## triclinic C14H22CuN4 in P-1
r²SCAN+D3(BJ) results
computed band gap: 1.56 eV

## hexagonal TiCr2AlC2 in P63/mmc, -1% axial strain in the [0001] direction
PBEsol+DMFT results
computed band gap: 0.00 eV

## Ni2PdIn2 in P3m1, on the lattice of Ni2CuIn2
hybrid DFT (HSE06) results
computed band gap: 0.00 eV

## tetragonal Cs3Ag2I in P4/mmm
r²SCAN+rVV10 results
computed band gap: 0.51 eV